DFT results

rev-vdW-DF2 predicts that a two-dimensional crystal of trigonal MoSeTe (P$\bar{3}$m1) (2-layer stack) has a mean distance to the nearest neighbour of 2.609 Å, a height between the outermost atoms of 10.45 Å and a mean spacing of the layers of 7.032 Å.

DFT (PBEsol) gives monoclinic Ni$_{2}$Al$_{5}$(100) (C2/m) (d$_{slab}$ = 4.4 Å) a mean distance to the nearest neighbour of 2.383 Å, a distance between the film's outermost nuclei of 3.396 Å and a shortest distance between two atoms of 2.285 Å.

DFT (PBEsol) predicts that CsCl-type YCu(110) (d$_{slab}$ = 7.3 Å) has a mean distance to the nearest neighbour of 2.878 Å, a distance between the film's outermost nuclei of 4.857 Å and a shortest distance between two atoms of 2.787 Å.

DFT (PBEsol) gives 2H-copper scandium oxide(11$\bar{2}$0) (P6$_{3}$/mmc) (d$_{slab}$ = 6.4 Å) a mean distance to the nearest neighbour of 1.869 Å, a distance between the film's outermost nuclei of 4.745 Å and a shortest distance between two atoms of 1.822 Å.